compound & space group & system & theory & remark & VBM depth below vacuum [eV] \\
\hline
(100)-oriented monoclinic rubidium germanium trichloride surface & P2$_{1}$/m, no. 11 & 5.5 Å slab & HSE06@PBE & - & 7.01 \\
GeSb$_{2}$SeTe$_{3}$ & - & freestanding sheet, in-plane strain ε$_{xx}$ = ε$_{yy}$ = +1% & DFT-PBEsol & doubtful & 4.68 \\
In4GaSb5 & Cm & (010) surface, 7.0 Å film & DFT-PBE & - & 4.60 \\
(001)-oriented monoclinic BiAlO$_{3}$ surface & C2/m, no. 12 & 13.5 Å slab & HSE06@PBE & - & 6.16 \\